{"compound": "cubic perovskite BaNbO3", "space_group": "Pm-3m, cubic", "system": "gadolinium at the niobium position, 1/7 substitution", "method": "DFT (PBEsol)", "lattice parameter along the a axis [Å]": 4.117, "⟨d⟩ from the doped site to its 6 NNs [Å]": 2.214, "ΔV/V (per-atom volumes) [%]": 3.293}
{"compound": "BaScAsO5", "space_group": "C2/c, monoclinic", "method": "hybrid DFT (HSE06)", "lattice parameter along the a axis [Å]": 7.176, "cell length b [Å]": 9.595, "unit cell dimension c [Å]": 7.442}
{"compound": "InSiTe3", "space_group": "P-31m", "system": "Mo substituting for In, 1 in 6", "method": "r2SCAN+rVV10", "lattice parameter along the a axis [Å]": 7.062, "unit cell dimension c [Å]": 7.229, "⟨d⟩ from the doped site to its 6 NNs [Å]": 2.856, "ΔV/V (per-atom volumes) [%]": -0.964}
{"compound": "LaYSiO5", "space_group": "Pc, monoclinic", "system": "indium at the silicon position (site 1 of 2), 1/4 substitution", "method": "DFT (r2SCAN)", "lattice parameter along the a axis [Å]": 9.389, "cell length b [Å]": 7.436, "unit cell dimension c [Å]": 6.812, "⟨d⟩ from the doped site to its 4 NNs [Å]": 2.058, "ΔV/V (per-atom volumes) [%]": 4.052}
{"compound": "Ge3C2", "space_group": "Imm2, orthorhombic", "method": "DFT (r2SCAN)", "lattice parameter along the a axis [Å]": 3.357, "cell length b [Å]": 17.05, "unit cell dimension c [Å]": 4.779}
{"compound": "Pt2Zn3Sn2", "space_group": "P6_3/mmc, hexagonal", "system": "indium at the zinc position (9-fold site), 1/18 substitution", "method": "DFT (r2SCAN)", "lattice parameter along the a axis [Å]": 4.367, "unit cell dimension c [Å]": 15.58, "⟨d⟩ from the doped site to its 9 NNs [Å]": 2.803, "ΔV/V (per-atom volumes) [%]": 1.280}
{"compound": "HfNi6Ge6", "space_group": "P6/mmm, hexagonal", "method": "DFT (r2SCAN)", "lattice parameter along the a axis [Å]": 5.068, "unit cell dimension c [Å]": 7.721, "mass per unit volume [g/cc]": 9.342, "nearest-neighbor distance averaged over all atoms [Å]": 2.444, "closest atom–atom distance [Å]": 2.419}
{"compound": "AuAg4Zn4", "space_group": "I4/mmm", "method": "DFT (PBEsol)", "lattice parameter along the a axis [Å]": 8.701, "unit cell dimension c [Å]": 3.662, "mass per unit volume [g/cc]": 10.66, "nearest-neighbor distance averaged over all atoms [Å]": 2.722, "closest atom–atom distance [Å]": 2.717}